Calculated properties

Compound & Space group & Method & Result & observed \\
\hline
TaGe2P4 & R3m, rhombohedral & r2SCAN+D4 & crystal density 5.29 g/cm^3; total density of states (TDOS) at EF 0.335 per eV per atom & - \\
ZnIrSbS2 & Pca21 & r2SCAN+rVV10 & crystal density 7.91 g/cm^3; energy relative to the most stable decomposition products 63 meV/atom; cohesive energy of the solid 4.33 eV per atom & - \\
Ge3Se2I2 & R-3m & r2SCAN+rVV10 & crystal density 5.48 g/cm^3; energy relative to the most stable decomposition products 59 meV/atom; cohesive energy of the solid 3.14 eV per atom & - \\
Cs6Ni3Sb2P4 & Cmcm, orthorhombic & DFT-r2SCAN & crystal density 4.50 g/cm^3; energy relative to the most stable decomposition products 64 meV/atom; cohesive energy of the solid 2.99 eV per atom & - \\
Mg3Sb2 (magnesium antimonide) & Fdd2, orthorhombic & DFT-r2SCAN & crystal density 3.66 g/cm^3; energy relative to the most stable decomposition products 45 meV/atom; cohesive energy of the solid 2.52 eV per atom & Mg3Sb2 (hexagonal, P-3m1): density = 4 g/cm³ \\
Ta6Co16Si7 (tantalum cobalt silicide) & Fm-3m, cubic & DFT-r2SCAN & crystal density 10.74 g/cm^3; energy relative to the most stable decomposition products -30 meV/atom; cohesive energy of the solid 5.86 eV per atom; total density of states (TDOS) at EF 0.70 per eV per atom & - \\
CrB-type CaSi & - & DFT-r2SCAN & crystal density 2.39 g/cm^3; energy relative to the most stable decomposition products -63 meV/atom; cohesive energy of the solid 3.99 eV per atom; total density of states (TDOS) at EF 0.37 per eV per atom & density = 2.39 g/cm³ (orthorhombic, 298 K) \\
Pd5TlAs (palladium thallium arsenide) & P4/mmm, tetragonal & DFT-r2SCAN & crystal density 11.65 g/cm^3; energy relative to the most stable decomposition products -57 meV/atom; cohesive energy of the solid 4.01 eV per atom; total density of states (TDOS) at EF 0.15 per eV per atom & - \\